DFT results

Crystal, Case, Theory, Remark, ΔE_TS (vs. separated reactants) [eV], "Change in transition-state energy due to the inhibitor (inhibited − uninhibited, most favorable site on each) [eV]", "ΔE, separated reactants → adsorbed products [eV]"
pristine W(110), "reaction Mo(C6H6)2 → C12H11Mo* + H* (by C-H scission) at a full inhibitor layer of aniline (bound by aniline → C6H6N* + ½ H2; 2.7 per nm²), slab cell with a surface area of 1.48 nm²", optB88-vdW//r²SCAN+rVV10, "not checked against measurements; a structure isn't fully relaxed; the inhibitors move aside, over an unknown barrier", 0.63, 3.49, -0.26